DFT results

Calculations on the (001) surface of Ag8In in I4/mmm (4.1 Å film) with r2SCAN+SOC (remark: doubtful) yield an average DOS within approximately ±0.2 eV of the Fermi level of 0.361 states/eV per atom. Calculations on the (11-20) facet of trigonal Ru-Co-Ag compound RuCo₂Ag in P3m1, No. 156 (6.6 Å thick film) with LDA yield an average DOS within approximately ±0.2 eV of the Fermi level of 1.311 states/eV per atom, a degree of spin polarisation around EF of -27.77 % and a maximum site-projected spin moment of 1.827 μ_B. With HSE06, we obtain for the (110) facet of tetragonal CaScSe₂ (calcium scandium selenide) in P4/mmm, No. 123 (5.6 Å thick film) an average DOS within approximately ±0.2 eV of the Fermi level of 0.373 states/eV per atom. Calculations on tetragonal Zr₂Ge (zirconium germanide) in P4/nmm, No. 129 with LDA yield an average DOS within approximately ±0.2 eV of the Fermi level of 0.660 states/eV per atom. Calculations on tetragonal Y-Ag-In compound Y₄AgIn in P4/mmm, No. 123 with PBEsol yield an average DOS within approximately ±0.2 eV of the Fermi level of 1.309 states/eV per atom, a shear modulus (VRH average) of 28.19 GPa, an aggregate Young's modulus Y (VRH) of 72.38 GPa, a single-crystal elastic constant C11 of 80.36 GPa, a single-crystal elastic constant C12 of 34.56 GPa and a single-crystal elastic constant C13 of 49.04 GPa. With PBEsol, we obtain for tetragonal Ti-Cu-Zn compound Ti₄CuZn in P4/mmm, No. 123 an average DOS within approximately ±0.2 eV of the Fermi level of 0.897 states/eV per atom, a shear modulus (VRH average) of 47.37 GPa, an aggregate Young's modulus Y (VRH) of 126.6 GPa, a single-crystal elastic constant C11 of 193.7 GPa, a single-crystal elastic constant C12 of 65.66 GPa and a single-crystal elastic constant C13 of 123.7 GPa. With PBEsol, we obtain for the (100) surface of Ta3Mo in I4/mmm (9.2 Å film) an average DOS within approximately ±0.2 eV of the Fermi level of 1.078 states/eV per atom. Calculations on the (100) facet of orthorhombic Au-Cu-Ga compound Au₄CuGa in Cmmm, No. 65 (8.3 Å thick film) with HSE06 yield an average DOS within approximately ±0.2 eV of the Fermi level of 0.246 states/eV per atom. With r2SCAN+SOC, we obtain for the (10-10) surface of YPd2Sn in P63/mmc (3.9 Å film) (remark: doubtful) an average DOS within approximately ±0.2 eV of the Fermi level of 0.565 states/eV per atom. Calculations on BaPd2SnSb in P4/nmm with r2SCAN+SOC (remark: doubtful) yield an average DOS within approximately ±0.2 eV of the Fermi level of 0.469 states/eV per atom. Calculations on a (101) slab of Ru-Pt-Al compound Ru₂PtAl₃ (~11 Å thick ({310} of the parent cubic lattice)) with BEEF-vdW yield an average DOS within approximately ±0.2 eV of the Fermi level of 0.500 states/eV per atom. Calculations on rhombohedral Pt₂AgB (platinum silver boride) in R3m, No. 160 with r2SCAN+rVV10 yield an average DOS within approximately ±0.2 eV of the Fermi level of 0.222 states/eV per atom and a mean magnitude of the group velocity on the Fermi surface of 7.346 10⁵ m/s. With PBEsol+SOC, we obtain for the (100) surface of CeCoSb2 in P4/nmm (6.5 Å film) an average DOS within approximately ±0.2 eV of the Fermi level of 1.965 states/eV per atom, a maximum site-projected spin moment of 0.486 μ_B and a maximum absolute m_orb over all atomic sites of 0.618 μ_B. Calculations on the (101) facet of tetragonal Zr₄AuAs (zirconium gold arsenide) in P4/mcc, No. 124 (6.3 Å thick film) with LDA yield an average DOS within approximately ±0.2 eV of the Fermi level of 1.246 states/eV per atom. With HISS, we obtain for the (10-11) facet of rhombohedral Cu-Al compound CuAl₄ in R-3m, No. 166 (12.1 Å thick film) an average DOS within approximately ±0.2 eV of the Fermi level of 0.290 states/eV per atom. Calculations on the (101) facet of tetragonal Nb₄WGe₃ (niobium tungsten germanide) in I4/mcm, No. 140 (11.4 Å thick film) with vdW-DF2 yield an average DOS within approximately ±0.2 eV of the Fermi level of 0.556 states/eV per atom.